Relaxed structures from a DFT study of an extra He atom in amorphous Ti42Si8N50

They can include metastable forms, forms that only their symmetry keeps from distorting, and reference structures, such as a clean host or a free molecule. Many lattices were held, and may come from another functional. Learned potentials proposed many of the starting structures, and made any amorphous part.

A cell of the glass with one added He atom (1 He, 60 N, 10 Si and 50 Ti atoms), relaxed in r2SCAN:
121
Lattice="10.8807 0.1885 0.086 0.1852 11.195 0.2842 0.0834 0.2838 10.9166" pbc="T T T"
N 0.948 0.727 0.113
N 8.472 1.51 0.15
Ti 6.708 4.566 0.279
Si 6.01 9.12 0.345
Ti 1.219 2.589 0.558
Ti 0.926 9.79 0.571
N 10.087 6.995 0.688
N 6.246 10.839 0.723
N 5.831 2.869 0.962
Ti 3.236 8.504 1.033
Ti 9.364 2.907 1.31
Si 4.874 6.557 1.323
N 8.303 4.57 1.567
Ti 0.95 6.881 1.558
N 3.867 0.538 1.674
N 2.981 3.365 1.708
N 3.138 6.574 1.665
N 5.378 8.175 1.69
N 10.094 10.311 1.755
Ti 9.165 8.275 1.949
Ti 8.445 11.319 2.003
N 0.184 3.041 2.272
N 2.004 9.389 2.291
N 5.363 5.386 2.408
Ti 6.87 2.967 2.596
N 7.553 9.583 2.611
N 8.552 1.872 2.849
Ti 3.217 4.925 2.785
Ti 5.892 10.961 2.801
Ti 3.979 2.038 2.884
Si 0.39 4.66 2.915
N 8.107 6.985 3.148
Si 8.375 5.295 3.163
N 10.823 7.638 3.177
Ti 0.256 9.593 3.286
Ti 3.231 10.508 3.286
Ti 6.447 8.158 3.397
N 0.276 0.396 3.716
N 5.736 1.53 3.693
Ti 10.186 2.292 3.93
N 7.156 4.422 4.061
N 9.809 4.855 4.1
N 1.681 5.051 4.13
Si 5.629 5.265 4.095
N 4.895 9.703 4.094
Si 8.32 9.839 4.234
N 3.014 0.935 4.254
N 4.337 4.108 4.438
Ti 7.649 1.059 4.486
Si 1.441 1.002 4.823
Ti 1.22 7.119 4.761
Ti 9.408 7.469 4.788
N 5.679 6.756 4.978
N 0.971 2.634 5.188
N 0.234 8.937 5.217
Ti 4.72 0.234 5.301
Ti 5.599 2.789 5.499
Ti 2.803 3.496 5.599
N 9.149 1.815 5.701
Ti 4.488 8.541 5.657
Ti 10.233 10.927 5.688
Ti 0.429 4.6 5.772
N 2.745 7.599 5.771
Ti 8.412 4.234 5.853
N 6.533 0.946 6.139
N 8.202 6.278 6.155
N 1.025 0.205 6.329
N 10.898 6.701 6.329
Ti 1.926 9.367 6.371
N 6.688 3.931 6.546
Si 6.62 6.893 6.477
N 4.05 2.028 6.643
Ti 7.408 10.067 6.575
N 6.161 8.554 6.799
Ti 10.683 2.217 6.893
N 3.779 9.957 6.954
Ti 10.238 8.549 7.106
N 2.163 4.519 7.164
Ti 2.867 0.493 7.359
N 10.065 4.055 7.421
N 9.331 10.347 7.425
Ti 8.226 0.99 7.452
Ti 1.824 6.675 7.628
Ti 9.553 5.976 7.772
Ti 5.618 1.258 7.942
N 1.094 8.633 8.037
N 6.16 6.317 8.059
Ti 3.492 3.236 8.345
Ti 5.305 9.688 8.302
Ti 6.601 4.252 8.411
Ti 0.285 10.591 8.379
N 9.993 1.44 8.595
N 8.999 7.822 8.562
N 6.978 10.743 8.573
N 7.21 2.278 8.694
N 3.456 7.154 8.665
Ti 0.805 4.129 8.814
N 0.333 5.961 9.102
Si 4.787 6.221 9.125
N 4.747 4.485 9.24
Ti 2.754 8.981 9.248
Ti 8.972 3.083 9.334
Ti 8.564 9.607 9.266
N 8.188 5.052 9.473
Si 1.885 0.449 9.555
Ti 7.462 6.999 9.551
N 4.689 1.883 9.68
Ti 10.999 8.081 9.845
N 2.313 3.4 9.883
N 10.266 9.988 10.167
N 4.614 9.46 10.285
Ti 10.048 0.732 10.456
Ti 6.612 1.778 10.572
N 10.559 3.79 10.58
He 2.342 5.767 10.633
N 7.468 8.678 10.614
Ti 9.693 5.588 10.734
N 5.59 6.477 10.684
N 1.745 8.292 10.834
Ti 4.147 3.348 10.87
Ti 4.343 11.456 10.978

A cell of the glass with one added He atom (1 He, 60 N, 10 Si and 50 Ti atoms), relaxed in r2SCAN:
121
Lattice="10.8807 0.1885 0.086 0.1852 11.195 0.2842 0.0834 0.2838 10.9166" pbc="T T T"
N 8.533 1.146 0.125
Ti 6.714 4.446 0.271
N 1.065 0.737 0.427
Si 6.06 9.153 0.384
Ti 1.22 2.738 0.605
Ti 0.656 9.833 0.573
N 10.047 6.912 0.708
N 6.313 10.858 0.756
N 5.688 2.914 1.131
Ti 3.155 8.643 1.138
Ti 9.263 2.739 1.237
Si 4.817 6.661 1.326
N 8.302 4.483 1.548
N 3.859 0.535 1.578
N 3.064 6.632 1.57
Ti 0.921 6.892 1.558
N 2.94 3.419 1.706
Ti 8.821 8.181 1.685
N 5.268 8.306 1.708
N 9.921 9.907 1.86
Ti 8.417 11.151 1.931
Ti 2.002 0.226 2.168
N 0.078 3.133 2.229
N 1.905 9.535 2.295
Ti 6.947 2.857 2.588
N 5.24 5.664 2.578
N 8.599 1.633 2.768
Ti 4.133 2.144 2.789
Ti 3.175 5 2.773
N 7.466 9.519 2.756
Ti 5.759 10.866 2.799
Si 0.371 4.719 2.939
Si 8.331 5.234 3.103
N 8.054 6.918 3.091
N 10.999 7.502 3.346
Ti 11.03 9.539 3.412
Ti 6.307 8.073 3.454
N 0.417 0.362 3.611
N 5.796 1.427 3.646
Ti 10.175 2.282 3.874
N 7.121 4.37 4.022
N 3.03 1.076 4.101
N 9.768 4.933 4.098
N 1.694 5.055 4.159
Si 5.608 5.243 4.162
Si 8.447 9.597 4.272
N 5.184 9.666 4.288
Ti 7.673 0.926 4.441
N 4.359 4.013 4.383
He 2.723 9.783 4.5
Si 1.504 1.05 4.796
Ti 9.32 7.186 4.75
Ti 1.269 7.117 4.902
N 0.969 2.66 5.104
N 5.693 6.693 5.109
N 0.494 9.014 5.307
Ti 4.878 11.403 5.428
Ti 5.672 2.731 5.454
Ti 2.838 3.4 5.542
N 9.131 1.798 5.604
Ti 4.592 8.518 5.749
Ti 10.344 10.962 5.653
Ti 8.403 4.198 5.838
Ti 0.469 4.597 5.803
N 2.826 7.576 5.909
N 6.498 0.807 6.093
N 8.202 6.22 6.222
N 1.108 0.241 6.311
N 10.908 6.698 6.37
N 6.664 3.915 6.539
Ti 1.997 9.345 6.532
Si 6.638 6.871 6.575
Ti 7.458 9.998 6.565
N 4.083 2.066 6.673
Ti 10.668 2.23 6.752
N 3.9 10.086 6.797
N 6.196 8.533 6.917
N 2.153 4.425 7.15
Ti 10.275 8.546 7.063
Ti 8.24 0.985 7.346
Ti 2.899 0.496 7.394
N 10.065 4.073 7.373
N 9.372 10.345 7.383
Ti 1.862 6.704 7.733
Ti 5.647 1.288 7.917
Ti 9.561 6.002 7.856
N 6.176 6.322 8.146
N 1.073 8.61 8.132
Ti 3.523 3.327 8.317
Ti 5.276 9.742 8.348
N 9.954 1.471 8.392
Ti 6.584 4.284 8.424
Ti 0.279 10.617 8.414
N 8.995 7.858 8.592
N 6.978 10.721 8.579
N 7.267 2.303 8.656
Ti 0.856 4.109 8.794
N 3.455 7.159 8.809
Ti 9.031 3.279 8.987
N 0.376 5.923 9.157
Si 4.817 6.252 9.226
N 4.759 4.523 9.301
Ti 8.581 9.667 9.271
Ti 2.717 8.948 9.402
N 8.213 5.132 9.465
Si 1.951 0.356 9.67
N 4.759 1.919 9.668
Ti 7.51 7.015 9.655
Ti 10.924 8.039 9.83
N 2.341 3.429 9.893
N 10.196 10.151 10.159
Ti 10.329 1.279 10.25
N 4.69 9.483 10.27
N 10.474 3.499 10.434
Ti 6.757 1.933 10.551
Ti 9.719 5.462 10.802
N 5.652 6.519 10.755
Ti 4.147 3.358 10.886
N 1.607 8.384 10.916
N 7.627 8.695 10.879
Ti 4.5 11.509 10.895

A cell of the glass with one added He atom (1 He, 60 N, 10 Si and 50 Ti atoms), relaxed in r2SCAN:
121
Lattice="11.0318 0.0463 0.2321 0.0464 11.0283 -0.0141 0.2326 -0.0146 11.0968" pbc="T T T"
N 0.035 0.984 0.066
Ti 2.094 1.372 0.334
N 0.721 9.13 0.472
Ti 2.786 9.261 0.514
N 4.327 1.685 0.64
N 2.397 7.106 0.894
Ti 6.625 1.605 1.022
Ti 6.148 5.249 0.981
N 8.568 2.111 1.325
Si 8.677 5.955 1.307
Ti 10.651 2.642 1.519
N 9.373 7.625 1.476
N 1.688 2.936 1.609
Si 5.812 8.374 1.585
He 0.774 5.367 1.672
Ti 0.249 10.7 1.76
N 2.29 0.08 1.922
N 4.181 9.018 1.904
N 9.212 10.395 1.896
Ti 3.557 3.558 2.102
N 5.438 6.659 2.086
Ti 0.78 7.946 2.167
Ti 4.244 0.569 2.378
Ti 3.54 7.097 2.361
Si 8.719 8.866 2.498
N 5.658 3.93 2.553
N 6.271 0.905 2.782
N 6.975 8.799 2.847
Ti 8.716 0.991 3.037
Ti 1.696 1.714 3.106
Si 9.544 4.867 3.137
N 10.703 1.393 3.339
N 0.502 9.464 3.289
N 3.251 5.091 3.351
Ti 2.656 9.578 3.422
N 3.7 2.093 3.546
Ti 5.245 5.322 3.869
N 2.491 7.697 3.872
Ti 5.63 2.574 4.061
N 9.028 8.186 4.147
N 4.339 10.378 4.064
Si 8.128 3.463 4.247
Si 7.291 7.917 4.323
Ti 6.248 10.685 4.336
Si 10.204 6.772 4.379
Ti 1.912 5.958 4.535
Ti 0.598 10.94 4.567
N 8.164 0.189 4.666
N 6.579 6.454 4.806
Ti 2.938 3.407 4.989
N 0.889 4.242 4.97
N 1.673 1.64 5.261
Ti 3.49 0.594 5.392
N 4.98 4.007 5.495
N 2.043 9.909 5.526
Ti 10.864 2.699 5.584
N 6.86 9.053 5.571
N 5.67 1.058 5.653
N 8.83 3.336 5.87
Ti 8.826 9.861 5.91
Ti 7.628 1.53 6.095
Ti 2.949 8.233 6.14
N 10.345 0.108 6.182
Ti 6.954 4.692 6.181
N 2.253 6.362 6.42
Ti 6.293 7.36 6.643
Si 9.826 6.825 6.731
Ti 1.078 4.57 6.908
Ti 3.981 5.314 6.894
Ti 4.885 2.494 6.981
N 8.159 6.416 6.991
Ti 0.648 9.77 7.014
N 2.897 3.607 7.129
N 10.029 8.548 7.064
N 4.614 8.465 7.214
N 3.583 0.817 7.396
Ti 1.853 1.803 7.371
Ti 6.251 9.89 7.369
N 8.039 10.855 7.536
N 6.897 2.756 7.628
N 10.991 2.825 7.59
N 5.793 5.652 7.665
Ti 8.979 3.256 7.843
N 10.827 5.931 7.833
Ti 9.809 0.662 7.994
N 1.971 8.702 8.02
N 0.739 0.322 8.234
Ti 1.571 6.849 8.277
N 6.847 8.387 8.7
Ti 8.863 8.959 8.655
Ti 3.709 9.623 8.678
Ti 7.725 6.427 8.932
N 5.455 10.853 8.949
Ti 7.158 1.028 8.98
Ti 6.425 4.157 8.989
N 3.23 6.083 9.137
N 4.718 3.062 9.218
Ti 2.922 4.007 9.179
N 8.484 4.605 9.231
Ti 5.011 7.011 9.152
Ti 3.939 1.176 9.306
N 9.118 1.856 9.519
N 2.174 2.259 9.527
N 9.268 7.282 9.617
Ti 11.236 2.365 9.713
Ti 10.332 5.432 9.771
N 9.974 9.9 9.884
Ti 0.858 10.452 9.99
N 0.747 6.63 10.151
N 4.398 8.59 10.153
Ti 6.217 9.521 10.227
N 2.856 10.748 10.188
N 6.151 5.955 10.255
Si 2.27 5.977 10.722
Ti 8.713 3.338 10.783
N 7.211 0.148 10.908
Ti 10.459 8.102 10.885
Si 4.942 3.173 10.964
N 6.679 3.301 10.953
N 10.646 3.818 10.966
Ti 9.248 0.415 11.123

A cell of the glass with one added He atom (1 He, 60 N, 10 Si and 50 Ti atoms), relaxed in r2SCAN:
121
Lattice="11.0318 0.0463 0.2321 0.0464 11.0283 -0.0141 0.2326 -0.0146 11.0968" pbc="T T T"
Si 1.11 5.299 0.02
N 0.069 1.096 0.093
He 3.564 6.545 0.115
Ti 2.125 1.467 0.323
N 0.786 9.143 0.407
Ti 2.757 9.533 0.495
N 4.368 1.757 0.667
Ti 6.681 1.683 1.028
Ti 6.168 5.288 0.965
N 8.612 2.198 1.357
Si 8.597 6.002 1.39
N 9.412 7.659 1.405
N 1.541 6.247 1.492
Ti 10.695 2.697 1.637
Si 5.663 8.27 1.611
N 1.711 2.983 1.667
N 3.963 8.742 1.822
Ti 0.267 10.737 1.757
N 2.328 0.083 1.883
N 9.216 10.421 1.873
Ti 0.534 7.863 2.035
Ti 3.587 3.512 2.125
N 5.27 6.585 2.121
Ti 3.237 6.828 2.304
Ti 4.289 0.632 2.413
Si 8.672 8.89 2.423
N 5.704 3.928 2.58
N 6.308 0.929 2.779
N 6.919 8.773 2.804
Ti 8.74 1.008 3.025
Ti 1.729 1.689 3.128
Si 9.647 4.894 3.119
N 0.574 9.435 3.23
N 10.733 1.391 3.385
Ti 2.704 9.436 3.381
N 3.266 4.987 3.471
N 3.741 2.081 3.581
Ti 5.244 5.347 3.83
N 2.633 7.583 3.955
N 4.373 10.349 3.967
Ti 5.711 2.588 4.076
N 9.019 8.222 4.075
Si 8.206 3.501 4.273
Si 7.298 7.944 4.302
Ti 6.279 10.694 4.315
Si 10.168 6.818 4.379
Ti 1.779 5.852 4.487
Ti 0.656 10.866 4.552
N 8.19 0.2 4.652
N 6.566 6.481 4.754
Ti 2.984 3.362 5.012
N 0.889 4.093 4.981
N 1.742 1.555 5.285
Ti 3.534 0.524 5.41
N 5.032 3.985 5.513
N 2.099 9.829 5.486
Ti 10.868 2.526 5.638
N 6.894 9.055 5.585
N 5.712 1.016 5.672
N 8.878 3.335 5.904
Ti 8.864 9.915 5.908
Ti 7.678 1.535 6.122
Ti 2.979 8.097 6.065
N 10.405 0.131 6.18
Ti 6.993 4.637 6.215
N 2.233 6.248 6.351
Ti 6.132 7.331 6.525
Si 9.786 6.849 6.696
Ti 1.06 4.494 6.904
Ti 3.979 5.289 6.914
N 8.128 6.422 6.943
Ti 4.921 2.47 6.986
Ti 0.693 9.648 6.966
N 2.92 3.576 7.136
N 9.98 8.556 7.057
N 4.634 8.561 7.169
Ti 6.288 9.973 7.346
N 3.625 0.768 7.415
Ti 1.885 1.75 7.427
N 8.119 10.924 7.539
N 6.936 2.795 7.639
N 11.025 2.724 7.654
N 5.841 5.702 7.663
N 10.822 5.928 7.756
Ti 9.037 3.315 7.894
N 2.014 8.572 7.954
N 0.904 0.13 8.115
Ti 9.964 0.693 8.089
Ti 1.66 6.733 8.337
Ti 3.644 9.685 8.538
Ti 8.849 9.064 8.641
N 6.846 8.508 8.706
N 3.389 5.96 8.809
Ti 7.663 6.513 8.856
N 5.544 10.955 8.93
Ti 7.264 1.108 8.986
Ti 6.469 4.209 9.003
Ti 4.955 7.047 9.125
N 4.737 3.112 9.231
N 8.454 4.698 9.225
Ti 4 1.218 9.324
Ti 2.929 4.084 9.282
N 2.159 2.275 9.489
N 9.184 1.984 9.568
Ti 0.23 2.584 9.58
Ti 10.212 5.603 9.614
N 9.23 7.365 9.582
N 10.007 10.02 9.831
Ti 0.861 10.58 9.98
N 0.708 6.646 10.126
N 4.358 8.696 10.075
Ti 6.161 9.585 10.22
N 2.889 10.867 10.161
N 6.115 6.018 10.251
Ti 10.501 8.195 10.792
N 7.258 0.237 10.897
Ti 8.775 3.52 10.894
Si 4.978 3.235 10.967
N 6.728 3.373 10.965
Ti 9.305 0.542 11.1
N 10.879 4.166 11.129

A cell of the glass with one added He atom (1 He, 60 N, 10 Si and 50 Ti atoms), relaxed in r2SCAN:
121
Lattice="11.0318 0.0463 0.2321 0.0464 11.0283 -0.0141 0.2326 -0.0146 11.0968" pbc="T T T"
N 0.062 0.986 0.036
Ti 2.141 1.403 0.301
N 0.846 9.076 0.442
N 4.419 1.518 0.504
Ti 2.813 9.495 0.524
Ti 6.611 1.558 0.972
Ti 6.172 5.3 0.969
N 2.176 6.357 1.206
N 8.572 2.088 1.306
Si 8.544 6.032 1.444
Ti 10.636 2.552 1.45
N 9.436 7.621 1.501
N 1.595 3.007 1.561
Ti 2.86 4.378 1.568
Si 5.796 8.322 1.571
Ti 0.272 10.718 1.734
N 2.328 0.092 1.888
N 4.15 8.925 1.864
N 9.258 10.409 1.854
N 5.38 6.641 2.145
Ti 0.762 7.91 2.164
Ti 4.271 0.642 2.398
Ti 3.474 7.114 2.409
Si 8.755 8.91 2.47
He 10.803 4.58 2.61
N 5.86 3.99 2.658
N 6.298 0.938 2.769
N 6.997 8.821 2.785
Ti 8.742 1.02 3.021
Ti 1.761 1.76 3.077
N 10.767 1.395 3.316
N 0.537 9.455 3.25
N 3.238 5.101 3.442
Ti 2.677 9.577 3.413
N 3.741 2.06 3.592
Ti 5.227 5.332 3.793
Si 8.377 5.552 3.753
N 2.471 7.697 3.916
Ti 5.634 2.594 4.021
N 4.369 10.358 4.005
N 9.054 8.373 4.17
Si 8.278 3.327 4.266
Si 7.32 8.035 4.292
Ti 6.26 10.73 4.317
Si 10.167 6.897 4.426
Ti 1.827 5.939 4.54
Ti 0.627 10.949 4.528
N 6.924 6.376 4.575
N 8.174 0.215 4.671
Ti 2.978 3.398 4.945
N 0.851 4.202 4.934
N 1.708 1.615 5.253
Ti 3.516 0.571 5.374
N 5.036 4.016 5.461
N 2.085 9.889 5.494
N 5.674 1.069 5.638
Ti 10.876 2.64 5.623
N 6.802 9.042 5.557
N 8.869 3.256 5.931
Ti 8.863 9.912 5.897
Ti 7.601 1.513 6.144
Ti 3.01 8.171 6.101
N 10.39 0.094 6.169
Ti 6.979 4.573 6.247
N 2.298 6.311 6.401
Ti 6.347 7.284 6.618
Ti 4.058 5.278 6.812
Si 9.833 6.842 6.767
Ti 1.1 4.527 6.896
Ti 4.871 2.476 6.981
N 8.176 6.391 7.021
Ti 0.705 9.727 6.969
N 2.932 3.577 7.098
N 10.032 8.556 7.11
N 4.645 8.394 7.258
N 3.621 0.772 7.393
Ti 1.897 1.764 7.382
Ti 6.272 9.82 7.373
N 8.072 10.841 7.537
N 11.013 2.769 7.625
N 6.891 2.75 7.663
N 5.811 5.606 7.687
N 10.852 5.917 7.827
Ti 9.002 3.235 7.9
Ti 9.871 0.634 8.034
N 2.012 8.648 7.968
N 0.818 0.226 8.168
Ti 1.603 6.807 8.252
Ti 3.703 9.633 8.617
N 6.858 8.371 8.7
Ti 8.866 8.961 8.662
N 5.501 10.846 8.91
Ti 7.197 1.022 8.958
Ti 6.391 4.146 9.04
Ti 7.711 6.436 8.976
Ti 2.968 3.961 9.124
Ti 4.955 7.037 9.126
N 3.212 6.044 9.227
Ti 4.02 1.166 9.345
N 4.732 3.069 9.283
N 8.475 4.617 9.269
N 9.135 1.859 9.533
N 2.174 2.247 9.482
Ti 11.227 2.43 9.728
Ti 10.321 5.439 9.738
N 9.265 7.266 9.682
N 10.01 9.907 9.864
Ti 0.878 10.462 9.98
N 0.739 6.648 10.129
N 2.866 10.796 10.138
N 4.356 8.618 10.153
Ti 6.203 9.512 10.222
N 6.129 5.994 10.26
Si 2.147 5.842 10.694
Ti 8.687 3.352 10.832
N 7.26 0.089 10.885
Ti 10.493 8.138 10.882
N 10.654 3.839 10.971
Ti 9.274 0.416 11.102
Si 4.873 3.151 11.1
N 6.627 3.367 11.068

A cell of the glass with one added He atom (1 He, 60 N, 10 Si and 50 Ti atoms), relaxed in r2SCAN:
121
Lattice="11.0318 0.0463 0.2321 0.0464 11.0283 -0.0141 0.2326 -0.0146 11.0968" pbc="T T T"
N 0.039 1.043 0.02
Ti 2.091 1.534 0.289
N 0.867 9.223 0.285
Ti 2.729 9.601 0.454
N 4.336 1.745 0.641
Ti 6.626 1.634 0.997
Ti 6.031 5.247 0.972
Si 8.546 5.967 1.211
N 8.918 7.688 1.225
N 8.565 2.131 1.313
N 2.115 5.931 1.277
Ti 10.6 2.655 1.477
N 1.611 3.085 1.646
Si 5.583 8.354 1.649
N 2.283 0.121 1.84
He 0.264 7.424 1.819
Ti 0.279 10.542 1.827
N 3.828 8.76 1.868
N 9.209 10.369 1.867
Ti 3.634 3.535 2.101
N 5.28 6.632 2.099
Ti 4.248 0.644 2.397
Ti 3.343 6.891 2.395
Si 8.582 8.859 2.405
N 5.668 3.975 2.56
Ti 1.223 4.723 2.657
N 6.27 0.937 2.761
N 6.83 8.824 2.874
Ti 8.754 0.977 2.999
Si 9.594 4.977 3.031
Ti 1.715 1.684 3.085
N 10.726 1.34 3.259
N 0.631 9.535 3.309
N 3.17 5.01 3.5
Ti 2.682 9.484 3.485
N 3.726 2.103 3.557
Ti 5.198 5.363 3.871
N 9.018 8.17 4.022
N 4.355 10.385 3.973
Ti 5.683 2.618 4.062
Si 8.184 3.531 4.205
N 2.968 7.703 4.205
Si 7.278 7.937 4.322
Ti 6.267 10.711 4.296
Si 10.261 6.825 4.404
N 8.176 0.222 4.64
Ti 0.669 10.968 4.587
Ti 1.912 6.156 4.729
N 6.548 6.492 4.841
N 0.891 4.343 4.875
Ti 2.924 3.441 4.962
N 1.684 1.683 5.207
Ti 3.521 0.628 5.331
N 5.009 4.046 5.487
N 5.694 1.074 5.63
Ti 10.858 2.722 5.574
N 6.91 9.082 5.587
N 2.101 9.949 5.564
N 8.836 3.425 5.842
Ti 8.831 9.922 5.901
N 10.352 0.193 6.148
Ti 7.663 1.584 6.067
Ti 6.963 4.739 6.172
Ti 3.021 8.3 6.194
N 2.326 6.42 6.57
Si 9.829 6.875 6.745
Ti 6.381 7.409 6.703
Ti 4.926 2.509 6.93
Ti 1.057 4.615 6.878
Ti 4.034 5.312 6.889
N 2.893 3.636 7.049
N 8.169 6.467 7.038
N 10.038 8.607 7.035
Ti 0.661 9.789 7.002
N 3.606 0.864 7.338
Ti 1.869 1.853 7.33
N 4.664 8.484 7.272
Ti 6.285 9.942 7.37
N 8.062 10.923 7.525
N 6.916 2.809 7.601
N 11 2.863 7.558
N 5.795 5.707 7.685
Ti 8.989 3.333 7.82
N 10.871 6.006 7.835
Ti 9.825 0.746 7.948
N 1.964 8.773 8.088
N 0.749 0.362 8.173
Ti 1.598 6.916 8.379
N 6.895 8.472 8.744
Ti 8.904 9.012 8.666
Ti 3.733 9.675 8.691
Ti 7.169 1.1 8.964
Ti 6.444 4.208 8.975
Ti 7.728 6.509 8.999
N 5.467 10.899 8.95
Ti 2.956 4.034 9.065
Ti 3.947 1.244 9.224
N 4.738 3.099 9.18
N 8.487 4.668 9.21
Ti 4.932 7.045 9.196
N 3.207 6.076 9.306
N 2.158 2.308 9.445
N 9.123 1.92 9.503
N 9.346 7.351 9.571
Ti 11.23 2.48 9.668
Ti 10.336 5.475 9.772
N 9.983 9.952 9.911
Ti 0.85 10.564 9.915
N 2.868 10.903 10.122
N 0.734 6.654 10.232
N 4.36 8.667 10.182
N 6.147 6.022 10.261
Ti 6.208 9.584 10.252
Si 2.054 5.646 10.726
Ti 8.689 3.422 10.792
N 7.236 0.178 10.885
Si 4.939 3.206 10.923
N 6.681 3.307 10.903
N 10.641 3.854 10.985
Ti 10.457 8.144 10.966
Ti 9.267 0.47 11.095

A cell of the glass after its guest was taken out (60 N, 10 Si and 50 Ti atoms), relaxed in r2SCAN:
120
Lattice="11.0318 0.0463 0.2321 0.0464 11.0283 -0.0141 0.2326 -0.0146 11.0968" pbc="T T T"
N 0.039 1.041 0.02
Ti 2.09 1.529 0.289
N 0.869 9.205 0.298
Ti 2.733 9.596 0.459
N 4.337 1.755 0.653
Ti 6.624 1.639 1
Ti 6.041 5.253 0.969
Si 8.542 5.956 1.241
N 8.566 2.131 1.314
N 2.008 6.034 1.29
N 9.013 7.656 1.268
Ti 10.603 2.657 1.476
N 1.616 3.096 1.648
Si 5.589 8.342 1.641
N 2.28 0.118 1.842
Ti 0.278 10.526 1.832
N 3.843 8.774 1.871
N 9.212 10.363 1.863
Ti 3.645 3.503 2.117
N 5.256 6.626 2.089
Ti 4.25 0.637 2.4
Ti 3.321 6.903 2.397
Si 8.607 8.849 2.411
N 5.67 3.972 2.561
Ti 1.215 4.76 2.623
N 6.272 0.935 2.762
N 6.848 8.803 2.855
Ti 8.755 0.974 2.997
Si 9.592 4.965 3.044
Ti 1.711 1.683 3.084
N 10.726 1.334 3.253
N 0.629 9.526 3.315
N 3.161 5.011 3.471
Ti 2.686 9.487 3.483
N 3.726 2.092 3.569
Ti 5.188 5.366 3.862
N 9.021 8.18 4.037
N 4.358 10.382 3.983
Ti 5.688 2.618 4.067
Si 8.185 3.521 4.21
N 2.971 7.704 4.205
Si 7.279 7.933 4.317
Ti 6.269 10.712 4.3
Si 10.276 6.843 4.373
N 8.179 0.219 4.641
Ti 0.669 10.966 4.59
Ti 1.905 6.155 4.722
N 6.545 6.489 4.833
N 0.891 4.342 4.87
Ti 2.922 3.445 4.959
N 1.68 1.684 5.206
Ti 3.52 0.631 5.328
N 5.007 4.049 5.484
N 5.698 1.074 5.63
Ti 10.858 2.722 5.578
N 6.906 9.082 5.579
N 2.101 9.951 5.566
N 8.835 3.424 5.847
Ti 8.832 9.918 5.901
N 10.351 0.193 6.149
Ti 7.665 1.585 6.066
Ti 6.961 4.74 6.169
Ti 3.022 8.301 6.189
N 2.326 6.417 6.561
Si 9.833 6.875 6.726
Ti 6.381 7.409 6.696
Ti 4.926 2.511 6.932
Ti 1.057 4.613 6.878
Ti 4.031 5.312 6.89
N 8.172 6.47 7.026
N 10.04 8.605 7.04
Ti 0.663 9.787 7.005
N 2.893 3.637 7.052
N 3.606 0.869 7.336
Ti 1.87 1.856 7.335
N 4.664 8.486 7.269
Ti 6.284 9.939 7.368
N 8.062 10.919 7.526
N 6.914 2.806 7.603
N 10.999 2.858 7.559
N 5.796 5.709 7.682
Ti 8.987 3.33 7.822
N 10.865 6.003 7.823
Ti 9.825 0.743 7.95
N 1.967 8.772 8.086
N 0.749 0.358 8.179
Ti 1.601 6.913 8.368
N 6.896 8.471 8.741
Ti 8.908 9.005 8.672
Ti 3.735 9.673 8.693
N 5.465 10.898 8.948
Ti 7.168 1.095 8.963
Ti 6.442 4.208 8.972
Ti 7.728 6.508 8.993
Ti 2.955 4.044 9.077
Ti 3.942 1.246 9.224
N 4.738 3.098 9.181
N 8.483 4.669 9.206
Ti 4.933 7.044 9.194
N 3.204 6.083 9.304
N 2.157 2.31 9.449
N 9.122 1.919 9.504
N 9.334 7.345 9.592
Ti 11.227 2.483 9.663
Ti 10.329 5.474 9.75
N 9.989 9.948 9.916
Ti 0.852 10.563 9.92
N 2.87 10.9 10.128
N 0.724 6.654 10.203
N 4.362 8.665 10.183
Ti 6.21 9.583 10.249
N 6.149 6.027 10.259
Si 2.037 5.662 10.738
Ti 8.689 3.423 10.795
N 7.231 0.182 10.887
Si 4.934 3.213 10.925
N 6.677 3.32 10.911
N 10.643 3.858 10.982
Ti 10.483 8.141 10.972
Ti 9.266 0.47 11.093
